Task: estimate the DFT-HSE06 result for Pd₃PtS₈ (C2/m, no. 12).
Answer: N(E) within ~0.4 eV of EF 0.386 states/eV per atom

Q: What does DFT (LDA) give for VIr₂ (I4₁/amd, no. 141)?
A: The N(E) within ~0.4 eV of EF is 0.863 states/eV per atom and the largest on-site spin moment is 0.004 μ_B.